Crystal, Symmetry, Theory, Formation energy [eV/atom]
cubic CoPd6Cu, No. 225, DFT-r2SCAN, -0.02